formula & symmetry & case & theory & remark & result \\
\hline
TaW$_4$Cr$_4$ & I4/mmm, tetragonal & (001) in-plane biaxial strain of +2%, no out-of-plane cell relaxation & r2SCAN+SOC & - & computed band gap 0.00 eV \\
Ni8Al2P & Immm & - & r2SCAN & - & maximum first-shell bond length around phosphorus 2.372 Å \\
Na2La2AsCl5 & I4/mmm & - & r2SCAN+rVV10 & doubtful: it includes the strain energy of another functional's geometry & formation energy from the elements -2.12 eV atom⁻¹ \\
Sr2CaMgCu4Sb4 & C2/m & - & PET-OMAD-S (machine-learned potential) & - & V/N 22.8 Å3/atom \\